O monovacancy close to the am-Al₂O₃/beta-Ga₂O₃(2̄01) heterointerface, 0.8 Å into the β-Ga2O3 from interface 2, at a site bonded to 3 Ga, Fermi level at the VBM of β-Ga2O3, against O2 molecules by DFT (r2SCAN) (remark: one site in one model; not checked against measurements) -> formation energy (q = +1) 2.86 eV, formation energy (q = 0) 4.67 eV
bare (100) face of TiN, HfCl4 adsorbed on a full inhibitor layer of aniline (bound by aniline → C6H6N* + ½ H2; 4.5 per nm²), simulation cell cross-section 1.78 nm² by rev-vdW-DF2//r²SCAN+rVV10 (remark: not checked against measurements) -> adsorption energy of the intact molecule, negative when bound -0.25 eV
non-crystalline InGaZnO₄ formed by cooling at 270 kelvin per picosecond, O atom (bonded to 1 In and 2 Ga; 3.26 Å from the defect) at an O vacancy (charge +2; the missing O was bonded to 3 In and 1 Ga; nearest metals In at 2.0 Å, In at 2.2 Å, Ga at 2.8 Å, In at 2.8 Å and In at 3.5 Å) by HSE06 on r²SCAN geometries (remark: such values missed their lab check; a learned potential made the glass; the structure isn't a minimum in HSE06; includes a lasting rearrangement of the glass) -> NQCC C_Q for ¹⁷O 5.90 MHz
clean (0001) facet of Ru, reaction Ru(EtCp)(dmpd) → C14H19Ru* + H* (by C-H scission; Ru(EtCp)(dmpd) = (2,4-dimethylpentadienyl)(ethylcyclopentadienyl)ruthenium) at a full inhibitor layer of trimethoxy(propyl)silane (bound by Si(nPr)(OMe)3 → SiC6H15O3* + ½ H2; 1.9 per nm²), cell footprint 1.57 nm², gas pressure set to 10 Pa by transition-state theory on rev-vdW-DF2//r²SCAN+rVV10 (remark: not checked against measurements; an unconfirmed saddle; with estimated vibrations) -> Arrhenius activation energy E_a with the adsorbed state as initial state, T = 250 °C 1.76 eV, log10 of the surface reaction rate constant relative to the adsorbed state, k in s⁻¹, T = 250 °C -2.9, log10 of the reaction probability at 250 °C -16.8
C (Fd-3m), interstitial Cl, charge -1, no free-carrier scattering, 1e20 defects/cm³, 300 K, relaxation-time approximation by HSE06 (partly with r²SCAN force constants) + T-matrix and Boltzmann transport (remark: the same calculation in r2SCAN missed its lab check on dopants that give free carriers; from a small supercell, whose images affect the defect strongly) -> frequency up to which the spectral thermal conductivity integrates to 50% of κ_lat 4.8 THz, Λ_ph at 50% cumulative κ_ph 2600 nm
amorphous SiO2 with 4.1 Si-CH3 per nm², S atom (in a molecule with no bond to the surface; bonded to 3 O and C) of intact adsorbed MeSO3H, coverage 0.69 per nm² by r²SCAN on r²SCAN+rVV10 geometries (remark: one small patch, and a learned potential made the glass) -> ground-state QTAIM charge of S 3.17 e, Bader charge on S in the core-hole state, including the charge of the hole 2.34 e, Bader electrons gained by the adsorbate upon core-hole creation (overestimates the charge transfer) 0.08
tricarbonyl(1,3-cyclohexadiene)ruthenium adsorbed on Si(100)-(2×1), with one OH and one H on each dimer, and every OH on the same side of the row, molecular adsorption, coverage 0.85 nm⁻² by r²SCAN+rVV10 (remark: not checked against measurements) -> adsorbate binding energy E_b (more negative = stronger binding) -0.65 eV
amorphous mixed oxide of indium, gallium and zinc in the atomic proportions 2:1:1, O atom (of a hydroxyl; neighbours In at 2.16 Å (which has 5 O), In at 2.22 Å (6 O); H at 0.980 Å; 0.98 Å from the defect) at interstitial H (charge +1; as a hydroxyl; nearest metals Zn at 2.5 Å, In at 2.6 Å, In at 2.7 Å, In at 2.9 Å and In at 3.2 Å) by r²SCAN with half a core hole (remark: such values missed their lab check; a learned potential made the glass) -> O K-edge absorption onset shift relative to the same atom without the defect 1.94 eV, O K-edge XANES centroid shift (same atom, with defect minus without) 1.32 eV
single gas-phase pair of neutral Br and Ba atoms, lowest state identified, atoms colliding head-on, vs. initial relative kinetic energy by scalar-relativistic LDA (remark: not checked against measurements) -> closest-approach distance at 1 eV 2.040 Å, closest-approach distance at 3 eV 1.965 Å, closest-approach distance at 10 eV 1.795 Å, closest-approach distance at 30 eV 1.553 Å, closest-approach distance at 100 eV 1.234 Å, closest-approach distance at 300 eV 0.945 Å
reaction [Pt(H₂O)₄]²⁺ + NH₃ ⇌ [Pt(NH₃)(H₂O)₃]²⁺ + H₂O in aqueous solution by PBE0-D3(BJ)/SMD//B3LYP-D4 with 12 explicit outer waters (remark: the same calculation in ωB97M-V/SMD missed its lab check; the method's mean absolute error on like measurements is 2.2 log units) -> lg K for complex formation at 25 °C 13.8
amorphous HfO₂ with 6.7 OH/nm², dimethylbis(methylcyclopentadienyl)hafnium adsorbed on a full inhibitor layer of bis(dimethylamino)dimethylsilane (bound by SiMe2(NMe2)2 + H* → SiC4H12N* + C2H7N; 1.7 per nm²), less one molecule per cell,, simulation cell cross-section 1.19 nm² by transition-state theory on r²SCAN+rVV10 (remark: not checked against measurements; one patch of a glass that a learned potential made; with estimated vibrations) -> E_a(molecular desorption, 250 °C) in the Arrhenius rate law 1.20 eV, log10 A (s⁻¹), molecular desorption, 250 °C 18.4, common logarithm of k_des in s⁻¹ for the molecularly adsorbed species leaving intact at 150 °C 4.1, common logarithm of k_des in s⁻¹ for the molecularly adsorbed species leaving intact at 250 °C 6.8, common logarithm of k_des in s⁻¹ for the molecularly adsorbed species leaving intact at 350 °C 8.7
Σ19 (32-50) twin boundary in WC-type WC by r²SCAN + Landauer transport (remark: this method missed its lab check on pure metals' clean boundaries) -> resistance-area product 10.6 fΩ m², electron reflection coefficient R (mean) 74.1 %, Landauer conductance divided by cross-sectional area 0.06974 ×10¹⁵ S/m²
gaseous ZrCl2(NH2)⁻, anion of: amidodichlorozirconium by ωB97M-V//ωB97X-D3(BJ) -> multiplicity of the most stable spin state 1
corundum-type Ga₂O₃, Zn on the Ga site, q = -1 by DFT (PBEsol) -> on-site spring constant k_min of zinc in the most compliant direction 7.0 eV/Å², intermediate principal on-site spring constant k_mid of zinc 12.7 eV/Å², on-site spring constant k_max of zinc in the direction of greatest stiffness 12.7 eV/Å²
gas-phase dissociative electron attachment e⁻ + Al(OMe)3 → Al(OMe)2⁻ + OCH3 by B2GP-PLYP-D3(BJ)//ωB97X-D3(BJ) (remark: not checked against measurements) -> thermochemical onset at 0 K 3.52 eV
sinoite (Si₂N₂O), nitrogen–silicon divacancy, ground-state configuration in each charge state by DFT (r2SCAN) (remark: the supercell may bias an open shell's anisotropy; not checked against measurements) -> P_min (q = 0), lowest principal value of the elastic dipole tensor P_ij (P > 0 for expansion) -42.5 eV, P_2 (q = 0), elastic dipole tensor eigenvalue with P_1 ≤ P_2 ≤ P_3 (positive for expansion) 0.1 eV, highest principal component of the elastic dipole tensor, P_max (charge state 0, positive for expansion of the host) 1.1 eV
H-terminated Si₀.₅Ge₀.₅(100)-(2×1) with one H per dimer atom, etch step (*Si)SiF3 + HF(g) → *SiH + SiF4(g) (HF breaking the last Si-Si back bond; once the site has reacted with 2 HF), Si center with initial d(Si–F) = 1.58, 1.59, 1.59 Å and d(Si–Si) = 2.33 Å, breaking the 2.33 Å bond, cell area 1.22 nm² by rev-vdW-DF2//r²SCAN+rVV10 (remark: not checked against measurements; may include the relief of strain in an etched pit; one random arrangement of the alloy) -> energy of reaction for infinitely separated reactants and products -1.23 eV, energy of the adsorbed products relative to the separated reactants -1.51 eV, energy required to desorb the volatile reaction product 0.27 eV
isolated slab with 8 metal-atom layers built from bulk ferroelectric Pca21 Hf₀.₅Zr₀.₅O₂ in the (111) orientation, c as the polar axis, Hf layers alternating with Zr layers, 45 Å² surface cell with 4 H₂O added to each side and 1 H⁺ removed from the positive side and placed on the negative side by one-shot HSE06 on r²SCAN+rVV10 orbitals and geometries (remark: not checked against measurements) -> surface energy (mean of both faces, relative to the crystal and free H2O at 0 K) -0.17 J m⁻², total energy referenced to the bulk monoclinic (P21/c) crystal and isolated H₂O molecules at T = 0 K 36.5 meV per cation, E(parent bulk) − E(monoclinic P21/c bulk) 66.1 meV per cation, E_ads(H₂O) per cell vs. the bare slab (negative = favourable) -8.732 eV
1T-PtSe₂ monolayer, free-standing, with one top-side Se point vacancy and one V atom by rev-vdW-DF2 on r²SCAN+rVV10 geometries (remark: not checked against measurements) -> crossing barrier from the upper face to the lower face, with the landed adatom as initial state 2.43 eV
Ti₃B₄ (Immm), single-crystalline, specularity parameter p = 0, average over crystal orientations by PBEsol + a Boltzmann size-effect model (remark: not checked against measurements; its bulk resistivity comes from a calculation that missed its lab check) -> ρ_film (5 nm, 295 K) 30.1 micro-ohm cm, ρ_film (10 nm, 295 K) 22.4 micro-ohm cm, ρ_film (20 nm, 295 K) 18.2 micro-ohm cm, ρ_film (50 nm, 295 K) 15.7 micro-ohm cm
reaction AlH(CH3)2* → Al(CH3)2* + H* on Al-terminated θ-CuAl2(001) precovered with 6.8 CH3 per nm², cell cross-section 1.46 nm^2 by RPBE//rev-vdW-DF2 (remark: this method puts whole depositions too far uphill; the surface itself rearranges; the layer rearranges into a higher form than its reference, and a lower one may exist) -> ΔE of reaction with adsorbates at infinite separation 0.25 eV
amorphous Al2O3 on amorphous In3GaZn2O8, In atom (bonded to 5 O at 2.06 to 2.27 Å; 3.3 Å from the defect's centre; 6.6 Å into the amorphous In3GaZn2O8 from the interface) at an O vacancy with added 2 H (charge +2; 6.0 Å into the amorphous In3GaZn2O8 from the interface) in a stack by PBEsol ΔSCF on HSE06 geometries (remark: atoms' shifts narrowly missed their lab check; one small model of the interface; includes a wider rearrangement of the stack; the passivant doesn't stay bonded at the defect) -> In 3d core-level shift (CLS) referenced to the same atom in the defect-free cell 1.10 eV, ΔE_B^initial(In 3d) vs. the same atom without the defect 1.20 eV, In 3d chemical shift due to final-state effects, relative to the same atom in the defect-free system -0.10 eV
dissociation of cyclo[C(CH₂)CHCHCHCH]* into cyclo[C(CH)CHCHCHCH]* and H* on the Ni-terminated (100) slab of δ-Ni₂Si (b < a < c) by optB88-vdW//rev-vdW-DF2 (remark: not checked against measurements) -> ΔE of reaction with adsorbates at infinite separation 0.70 eV
SiF₂/NiSi(111) with mixed Ni/Si termination by rev-vdW-DF2 (remark: some starts fell apart, so it may be short-lived) -> ΔZPE of adsorption 0.06 eV, sum of net atomic Bader charges over the adsorbate -0.11 e, ΔΦ (after minus before adsorption) at one adsorbate per 1.16 nm² 0.34 eV, highest harmonic vibrational frequency of the adsorbate 853 cm-1